{"compound": "CoAg5", "space_group": "P4/mmm", "method": "GGA-PBEsol", "remark": "without LO-TO splitting", "top optical phonon [cm⁻¹]": 213}